First-principles data

Crystal & Case & Functional & Remark & min(apc, bpc, cpc) [Å] & Intermediate pseudocubic lattice parameter [Å] & Longest edge of the pseudocubic cell [Å] \\
\hline
silicon and cerium co-doped Hf0.5Zr0.5O2, monoclinic P21/c polymorph, 3.12% and 3.12% of cation sites respectively & fully relaxed Hf15Zr15SiCeO64 supercell, one special quasi-random structure & r2SCAN+rVV10 & not checked against measurements & 5.147 & 5.168 & 5.341 \\
polar orthorhombic (Pca21) HfO2 with Y on 12.5% of the cation sites and compensating vacancies on 3.12% of the O sites & +2% biaxial strain relative to the polar phase's (111) plane, lowest-energy orientation for this phase, one Hf28Y4O62 SQS cell & PBEsol & not checked against measurements & 5.102 & 5.130 & 5.266 \\
antipolar orthorhombic (Pbca) ZrO2 doped with 6.25 cat.% Na, charge-compensated by oxygen vacancies on 4.69% of the O sites & fully relaxed Zr30Na2O61 supercell, one special quasi-random structure & r2SCAN & not checked against measurements & 5.046 & 5.148 & 5.260 \\
antipolar orthorhombic (Pbca) HfO2 with Eu on 12.5% of the cation sites and compensating vacancies on 3.12% of the O sites & stress-free, one quasi-random Hf28Eu4O62 cell & PBEsol & not checked against measurements & 5.052 & 5.118 & 5.253 \\
tetragonal (P42/nmc) Hf0.5Zr0.5O2 with Sc on 9.38% of the cation sites and V on 9.38% of the cation sites & stress-free, one quasi-random Hf13Zr13Sc3V3O64 cell & r2SCAN & not checked against measurements & 5.041 & 5.090 & 5.221 \\
monoclinic P21/c Hf0.75Zr0.25O2 with 3.12% cation-site Mg doping and 1.56% of O sites vacant for charge compensation & fully relaxed Hf23Zr8MgO63 supercell, one special quasi-random structure & LDA & not checked against measurements & 5.065 & 5.137 & 5.228 \\
monoclinic (P21/c) Hf0.5Zr0.5O2 with Al on 3.12% of the cation sites and P on 3.12% of the cation sites & stress-free, one quasi-random Hf15Zr15AlPO64 cell & r2SCAN+rVV10 & not checked against measurements & 5.115 & 5.142 & 5.344 \\
polar orthorhombic (Pca21) Hf0.5Zr0.5O2 with Sn on 6.25% of the cation sites & clamped to the polar phase's (001) plane at 0% biaxial strain, in its own lowest orientation, one quasi-random Hf15Zr15Sn2O64 cell & LDA & not checked against measurements & 4.996 & 5.016 & 5.201 \\
antipolar orthorhombic Hf0.5Zr0.5O2 (space group Pbca) in which scandium substitutes for 6.25% of the cations and chlorine for 3.12% of the anions & fully relaxed Hf15Zr15Sc2O62Cl2 supercell, one special quasi-random structure & LDA & not checked against measurements & 4.989 & 5.038 & 5.220 \\
antipolar orthorhombic (Pbca) HfO2 with Gd on 6.25% of the cation sites and compensating vacancies on 1.56% of the O sites & clamped to the polar phase's (001) plane at +3% biaxial strain, in its own lowest orientation, one quasi-random Hf30Gd2O63 cell & r2SCAN & not checked against measurements & 4.927 & 5.201 & 5.425 \\
Gd,F-codoped monoclinic HfO2 (P21/c) with Gd on 12.5% of cation sites and F on 6.25% of anion sites & fully relaxed Hf28Gd4O60F4 supercell, one special quasi-random structure & r2SCAN+rVV10 & not checked against measurements & 5.165 & 5.217 & 5.317 \\
antipolar orthorhombic (Pbca) ZrO2 doped with 6.25 cat.% Ga, charge-compensated by oxygen vacancies on 1.56% of the O sites & 0% biaxial strain relative to the polar phase's (001) plane, lowest-energy orientation for this phase, one Zr30Ga2O63 SQS cell & LDA & not checked against measurements & 4.983 & 5.007 & 5.197 \\
polar orthorhombic (Pca21) Hf0.5Zr0.5O2 with Y on 12.5% of the cation sites and compensating vacancies on 3.12% of the O sites & -2% biaxial strain relative to the polar phase's (001) plane, lowest-energy orientation for this phase, one Hf14Zr14Y4O62 SQS cell & r2SCAN+rVV10 & not checked against measurements & 4.977 & 5.150 & 5.296 \\
aluminum and tungsten co-doped HfO2, monoclinic P21/c polymorph, 12.5% and 6.25% of cation sites respectively & fully relaxed Hf26Al4W2O64 supercell, one special quasi-random structure & HSE06 & not checked against measurements & 5.077 & 5.087 & 5.309 \\
antipolar Pbca-ZrO2 with 6.25% of the host cations replaced by scandium and 6.25% by vanadium & fully relaxed Zr28Sc2V2O64 supercell, one special quasi-random structure & LDA & not checked against measurements & 4.954 & 5.007 & 5.180 \\
antipolar Pbca-Hf0.5Zr0.5O2 with 12.5% of the host cations replaced by cerium & +2% biaxial strain relative to the polar phase's (111) plane, lowest-energy orientation for this phase, one Hf14Zr14Ce4O64 SQS cell & PBEsol & not checked against measurements & 5.122 & 5.151 & 5.309 \\